Calculations on Cs₂MgI₂Br₂ in Pnma, orthorhombic with r2SCAN+rVV10 yield an E_f of -1.73 eV/atom.